Calculated properties

NiPdAu2O4 in C2/m, No. 12 was studied in r2SCAN+U, where its minimum Au–O interatomic distance equals 2.02 Å, its minimum Pd–O interatomic distance equals 2.02 Å and its minimum Ni–O interatomic distance equals 2.04 Å.
Within r2SCAN+U, FeMoO4Cl in P4/nmm, No. 129 is found to have a minimum Mo–O interatomic distance of 1.76 Å, a minimum Fe–O interatomic distance of 1.96 Å and a minimum Fe–Cl interatomic distance of 2.24 Å.
GeAs4S8 in F-43m was studied in DFT-r2SCAN, where its minimum Ge–S interatomic distance equals 2.22 Å and its minimum As–S interatomic distance equals 2.43 Å.
SiO2 in P6322 was studied in DFT-r2SCAN, where its minimum Si–O interatomic distance equals 1.60 Å.
Within r2SCAN+U+rVV10, jokokuite (MnSO4·5H2O) is found to have a minimum H–O interatomic distance of 0.97 Å, a minimum S–O interatomic distance of 1.47 Å and a minimum Mn–O interatomic distance of 2.13 Å.
Within DFT-r2SCAN, KTaB2O6 in Pmn2_1, No. 31 is found to have a minimum B–O interatomic distance of 1.35 Å, a minimum Ta–O interatomic distance of 1.84 Å and a minimum K–O interatomic distance of 2.84 Å.
Within r2SCAN+U, Ca2BiCrO6 in Cmc2_1, No. 36 is found to have a minimum Cr–O interatomic distance of 1.69 Å, a minimum Bi–O interatomic distance of 2.20 Å and a minimum Ca–O interatomic distance of 2.28 Å.
Within DFT-r2SCAN, cubic tricobalt tetraselenide is found to have a minimum Co–Se interatomic distance of 2.37 Å.
pyrite-type nickel diselenide was studied in DFT-r2SCAN, where its nearest-neighbour spacing d(Se–Se) equals 2.38 Å and its minimum Ni–Se interatomic distance equals 2.52 Å.
YbCrTeO6 in P-31c, No. 163 was studied in r2SCAN+U, where its minimum Te–O interatomic distance equals 1.93 Å, its minimum Cr–O interatomic distance equals 1.98 Å and its minimum Yb–O interatomic distance equals 2.27 Å.
Within r2SCAN+rVV10, Rb3Cu2Cl7 in Ccce, No. 68 is found to have a minimum Cu–Cl interatomic distance of 2.25 Å and a minimum Rb–Cl interatomic distance of 3.25 Å.
LiYCu2P2 in P-3m1, No. 164 was studied in DFT-r2SCAN, where its minimum Cu–P interatomic distance equals 2.33 Å, its minimum Li–Cu interatomic distance equals 2.55 Å and its minimum Y–P interatomic distance equals 2.87 Å.
palladium(II) selenite in C2/m, No. 12 was studied in r2SCAN+rVV10, where its minimum Se–O interatomic distance equals 1.68 Å and its minimum Pd–O interatomic distance equals 2.01 Å.
Sr2MgAs2 in Cmc2_1, No. 36 was studied in r2SCAN+rVV10, where its minimum Mg–As interatomic distance equals 2.64 Å and its minimum Sr–As interatomic distance equals 3.05 Å.
Within DFT-r2SCAN, Tb3CuSiS7 in P6_3, No. 173 is found to have a minimum Si–S interatomic distance of 2.10 Å, a minimum Cu–S interatomic distance of 2.23 Å and a minimum Tb–S interatomic distance of 2.77 Å.
Within r2SCAN+rVV10, ordered Mg0.2Hg0.8Te in P3m1, No. 156 is found to have a minimum Mg–Te interatomic distance of 2.79 Å and a minimum Hg–Te interatomic distance of 2.82 Å.